Crystal & Space group & System & Method & Remark & Result & observed \\
\hline
Cd3SSe2 & P-3m1 & - & LDA & doubtful & DOS within ~0.2 eV of E_F 0.184 states/eV per atom & - \\
cubic TaWMoRu & F-43m, #216 & ε_biax = +1% in the (001) plane & PBEsol & - & DOS within ~0.2 eV of E_F 0.782 states/eV per atom; average band velocity magnitude at E_F 3.848 10⁵ m/s; E_strain 4.583 meV per atom; average in-plane normal stress (+ tensile, − compressive) 4.825 GPa & - \\
tetragonal Cd4SSe2Te & P4mm, #99 & - & optB88-vdW & - & DOS within ~0.2 eV of E_F 0.172 states/eV per atom & - \\
Nb2CSi & Pmmn & - & vdW-DF & - & DOS within ~0.2 eV of E_F 0.595 states/eV per atom & - \\
trigonal Ga3N2As & P3m1, #156 & ε_biax = -1% in the (0001) plane & r2SCAN & - & DOS within ~0.2 eV of E_F 0.096 states/eV per atom; E_strain 2.568 meV per atom; average in-plane normal stress (+ tensile, − compressive) -2.721 GPa & - \\
tetragonal CoGe3Ni2Si3 & I-4m2, #119 & same cell size and shape as CoPd3Ni2Si3 & r2SCAN & - & DOS within ~0.2 eV of E_F 0.205 states/eV per atom & - \\
tetragonal NiIn2 & I4/mcm, #140 & - & r2SCAN & doubtful & DOS within ~0.2 eV of E_F 0.437 states/eV per atom & - \\
cubic Nb2Cd3P4 & P-43m, #215 & same cell size and shape as Nb2Cd3As4 & PBEsol & - & DOS within ~0.2 eV of E_F 0.721 states/eV per atom & - \\
hexagonal niobium nitride & P6_3mc, #186 & - & PBEsol & - & DOS within ~0.2 eV of E_F 0.294 states/eV per atom; average band velocity magnitude at E_F 3.337 10⁵ m/s; energy relative to the rock-salt phase 284.1 meV per atom & - \\
tetragonal Mn2CoCuSb2 & P-4m2, #115 & ε_biax = -1.5% in the (100) plane & revPBE & - & DOS within ~0.2 eV of E_F 0.267 states/eV per atom; spin polarization near the Fermi level 95.45 %; maximum local spin moment 3.654 μB & - \\
YPdSn & F-43m & - & WC & - & DOS within ~0.2 eV of E_F 1.159 states/eV per atom; average band velocity magnitude at E_F 2.765 10⁵ m/s & - \\
face-centered cubic platinum & - & - & revTPSS & - & DOS within ~0.2 eV of E_F 1.764 states/eV per atom; average band velocity magnitude at E_F 4.288 10⁵ m/s; shear modulus (VRH average) 67.66 GPa; Hill-averaged Young's modulus 188.4 GPa; C11 357.3 GPa; C12 257.8 GPa & shear modulus = 63.7 GPa (fcc), Young's modulus = 171 GPa (298 K, commercially pure), C11 = 347 GPa (cubic, single crystal, 298 K), C12 = 250.7 GPa (fcc, 298 K) \\
monoclinic Ti2WSi2Ge4 & C2, #5 & +2.4% [010] uniaxial strain & optB88-vdW & - & DOS within ~0.2 eV of E_F 0.315 states/eV per atom & - \\
orthorhombic CoPd3Ni2 & Amm2, #38 & - & PBE & - & DOS within ~0.2 eV of E_F 1.444 states/eV per atom; spin polarization near the Fermi level -78.65 %; maximum local spin moment 2.039 μB & - \\
cubic Cr3GaO & Pm-3m, #221 & at p = 15 GPa & vdW-DF-cx & - & DOS within ~0.2 eV of E_F 0.856 states/eV per atom & - \\
hcp Mg & P63/mmc & - & revTPSS & - & DOS within ~0.2 eV of E_F 0.372 states/eV per atom; average band velocity magnitude at E_F 9.852 10⁵ m/s & - \\